1. bare Ir(111) surface, surface Ir atom (bonded to 9 Ir, and to Ru of the adsorbate; 0.1 Å above the adsorbate-free surface's top heavy atom; one of 3 alike) beside the adsorbed product of the step RuCp2 → Ru(C5H5)* + C5H5*, areal coverage of 0.98 per square nanometer: r2SCAN ΔSCF on r2SCAN+rVV10 geometries (remark: its lab check passed, but had no case like this; the product may have lower forms) E_B(Ir 4f7/2) (E_F = 0, calibrated to one experimental line) 60.52 eV, E_B(Ir 4f7/2) − E_B(substrate Ir 4f7/2) -0.29 eV, Ir 4f7/2 BE shift from the substrate line (initial-state part only) -0.28 eV, relaxation contribution to the Ir 4f7/2 chemical shift with respect to the substrate peak -0.01 eV
2. Al(CH2CHCH2)Cl(a) → AlCl(a) + CH2CHCH2(a), RhAl(110), Al/Rh termination: optB88-vdW//rev-vdW-DF2 (remark: this method puts whole depositions too far uphill) energy of reaction with all species adsorbed separately -0.27 eV
3. monoclinic ZrBr4 (zirconium tetrabromide) (#13): RPBE//rev-vdW-DF2 (remark: not checked against measurements; has imaginary modes) enthalpy of formation at 298 K from solid Zr and Br2 gas at 1 bar (harmonic approximation) -1.386 eV/atom
4. argutite (germania), Zn substitutional on Ge (ZnGe): DFT (r2SCAN) nearest-neighbour Zn–O distance, charge state -1 1.93 Å, Δr(Zn) from the lattice site, q = -1 0.00 Å, nearest-neighbour Zn–O distance, charge state -2 1.99 Å, Δr(Zn) from the lattice site, q = -2 0.00 Å
5. the reaction Al(CH3)3* → Al(CH3)2* + CH3* on Al-terminated θ-CuAl2(001) precovered with 2.2 acac per nm², 1.83 nm² cell, acac: acetylacetonate: harmonic transition-state theory on rev-vdW-DF2 (remark: this method missed its lab check on clean surfaces' barriers; the layer has a lower arrangement that the search missed; the layer rearranges into a higher form than its reference, and a lower one may exist; the barrier may be too low, as DFT didn't follow the whole path; getting through the layer probably has a higher barrier) log10 of the forward rate constant in s⁻¹ at 200 °C -0.8, log10 of the forward rate constant in s⁻¹ at 300 °C 1.0, log10 of the forward rate constant in s⁻¹ at 400 °C 2.3, log10 of the reactive uptake coefficient at 300 °C, excluding site blocking by the layer -11.5
6. Mo(NtBu)2(NMe2)2 adsorbed on Si(100)-(2×1), with one H on each dimer atom, not dissociated, surface concentration 0.42E14 cm-2: ωB97M-V//r2SCAN+rVV10 (remark: not checked against measurements) E_ad (negative values indicate attraction to the surface) -0.84 eV
7. 4H-SiC (P63mc), P on C's site next to interstitial N, 4H polytype, charge 0, C1 symmetry, local vibrational mode: the 2nd highest of 2 found about its light atoms: DFT (r2SCAN) (remark: may lie within the host's longitudinal optical band) kinetic energy fraction of the mode localized on a C neighbor at 1.43 Å from the defect N 0.32, fractional contribution of the defect's nitrogen atom to the kinetic energy of the mode 0.19, mode KE fraction on one nearby C 0.12, kinetic energy fraction of the mode localized on a Si neighbor at 1.64 Å from the defect N 0.10, kinetic energy fraction of the mode localized on a Si neighbor at 2.06 Å from the defect N 0.03
8. orthorhombic NiSi (nickel monosilicide) (#62), vacancy-assisted Cu migration, at a Si lattice site with a paired Si vacancy, cell axes ordered b < a < c: optB86b-vdW on r2SCAN geometries (remark: not checked against measurements; activation energies built on it missed their lab check) activation energy for migration in the [010] direction 1.10 eV, upper bound on the 3D migration barrier 1.51 eV, energy of the highest solute–vacancy exchange transition state above the lowest-energy solute–vacancy pair 0.58 eV
9. β-ZrF4(100), reaction ZrBr3* + F* → Zr vacancy + ZrFBr3(g) at a top Zr atom (originally bonded to 6 F), 1.54 nm² cell: RPBE//r2SCAN+rVV10 (remark: not checked against measurements; a state may be metastable) energy change on desorption of the etch product -0.70 eV
10. C2H6 adsorbed on hydroxylated hexagonal La2O3(0001), with 10.0 OH per nm², coverage 0.83 per nm², intact: r2SCAN+rVV10 (remark: one of several forms of this termination; the surface is metastable, as it has a lower form) length of the shortest adsorbate-to-surface H-La bond 3.07 Å, largest C-H bond length change upon adsorption 0.003 Å, largest Δr(C–C) upon adsorption 0.000 Å
11. wurtzite-structure Zn0.67Mg0.33O with 2.08% cation-site occupancy by tin and 2.08% charge-compensating metal-site vacancies, fully relaxed, one Zn30Mg16SnO48 SQS, lowest unconstrained polarization switching pathway found for 48 f.u.: DFT (r2SCAN) (remark: not checked against measurements) ferroelectric switching barrier 27.0 meV per formula unit
12. O vacancy near the SiO2/4H-SiC(1-100) interface, layer: amorphous SiO2, distance from interface 2: 0.3 Å, bonded atoms: 2 Si: hybrid DFT (HSE06) (remark: one site in one model; this method missed its lab check) isotropic 29Si hyperfine splitting constant of the atom bearing the most spin density, in the +1 charge state -167.1 MHz
13. gas-phase dissociation La(OMe) → La + OCH3: ωB97M-V//ωB97X-D3(BJ) (remark: not checked against measurements; an atom's spin-orbit lowering may be too small) BDE(0 K) 4.91 eV
14. the reaction SiI3* → SiI2* + I* on Si-terminated tetragonal MoSi2(112): rev-vdW-DF2 length of the breaking I-Si bond in the transition state 3.19 Å, magnitude of the TS imaginary frequency with the slab atoms held fixed 89 cm^-1, Q_ads^TS (Bader, net) -0.50 e, ΔZPE‡ (forward) -0.03 eV
15. the reaction RhCl(PF3)2* + SiH3* → Rh(PF3)2* + SiH3Cl* on Si-terminated MnP-type RhSi(011) (axes b < a < c): rev-vdW-DF2 (remark: this method missed its lab check) activation energy relative to the separately adsorbed reactants 0.90 eV
16. wurtzite BeO (P63mc), Co on Be's site, with the pure elements as reservoirs: hybrid DFT (HSE06) (remark: a hybrid suits this metal reservoir poorly; not checked against measurements) ΔH_f (E_F = E_VBM + E_g/2) 3.80 eV, energetically most favorable charge state, Fermi level halfway between VBM and CBM 0.00 e, formation energy (charge +1, Fermi level at VBM) 1.84 eV, formation energy (charge 0, Fermi level at VBM) 3.80 eV, formation energy (charge -1, Fermi level at VBM) 10.36 eV, formation energy (charge -2, Fermi level at VBM) 19.05 eV